First-principles data

When B6NSb5 [P3m1] is calculated with LDA (remark: without LO-TO splitting), the ω_max(Γ) is 971 cm^-1. When Mo2Si3Ge [No. 38] is calculated with PBEsol, the ΔHf is -0.5 eV atom⁻¹. We ran WC on Al2Mg [No. 63] (cell parameters taken from InAl2) and found that its average DOS within approximately ±0.2 eV of the Fermi level is 0.407 states/eV per atom. We ran r2SCAN on MoNbHf2N4 [No. 156] (-0.8% (0001) biaxial strain) and found that its average DOS within approximately ±0.2 eV of the Fermi level is 0.455 states/eV per atom. We ran PBEsol on Co2Cd9Ca [No. 191] and found that its average DOS within approximately ±0.4 eV of the Fermi level is 0.665 states/eV per atom, its spin polarization near the Fermi level is -48.00 % and its largest local spin magnetic moment μ_spin is 1.336 Bohr magnetons. When Sn3GeSi2N8 [No. 6] (+1% (100) biaxial strain) is calculated with PBE, the conduction-band effective mass is 0.22 m_e. When Zr3HfSe8 [No. 164] (+1.5% (0001) biaxial strain) is calculated with MACE-MPA-0+D3(BJ) (machine-learned potential), the ΔE vs. the undeformed cell is 4.104 meV/atom and the average in-plane normal stress (+ tensile, − compressive) is 1.741 GPa. When potassium nitrate-IV (under biaxial strain of +3% in the (001) plane, other dimensions fixed) is calculated with HSE06@PBE, the theoretical lowest direct bandgap is 5.049 eV. We ran PET-MAD-S 1.6 (machine-learned potential) on PbHg4SiP4 [No. 38] (under 2 GPa pressure) and found that its mean atomic volume is 23 Å3/atom. We ran PET-MAD-S 1.6+D3(BJ) (machine-learned potential) on SiGeN2O [No. 9] (under uniaxial strain of -1% in the [100] direction) and found that its ΔE vs. the undeformed cell is 0.824 meV/atom and its applied uniaxial stress (σ > 0 for tension) is -2.085 GPa. When ZnCo [No. 187] (+1.5% (0001) biaxial strain) is calculated with PBE, the mean atomic volume is 12 Å3/atom. We ran PET-OMAD-S (machine-learned potential) on Ga3N2Bi [No. 119] and found that its isotropic shear modulus μ (Hill approximation) is 20.20 GPa, its polycrystalline Young's modulus (Hill) is 56.23 GPa, its c11 is 173.2 GPa, its c12 is 19.33 GPa, its c13 is 59.43 GPa and its c33 is 162.7 GPa.